Calculated properties

Task: estimate the DFT (r2SCAN) result for tetragonal intermetallic Hf₃Mn₂Ga (space group No. 123).
Answer: compression modulus 151 GPa

Q: What does DFT (r2SCAN) give for monoclinic bismuth magnesium fluoride BiMgF₅ (space group No. 15)?
A: The compression modulus is 76 GPa.